| compound | symmetry | case | functional | result |
|---|---|---|---|---|
| CrMnO4 | Cmmm | neutral missing chromium atom, 24-atom supercell | GGA-PBE | DOS within ~0.4 eV of E_F 0.403 states/eV per atom; spin polarisation in the vicinity of the Fermi level -25.00 %; total magnetic moment per cell 8.36 Bohr magnetons; maximum local spin moment 2.368 Bohr magnetons |
| Pt5SSe5Te4 | Cm | - | PBE+D3(BJ) | DOS within ~0.4 eV of E_F 0.306 states/eV per atom |
| LiAlSi | P4/nmm | neutral Si-on-Al antisite, 24-atom cell | r2SCAN+D4 | DOS within ~0.4 eV of E_F 0.136 states/eV per atom |
| N2NbTa | Imm2 | substitutional boron impurity at the nitrogen site (next to 4 Nb and 2 Ta), dopant: B, 25% | r²SCAN | DOS within ~0.4 eV of E_F 0.523 states/eV per atom |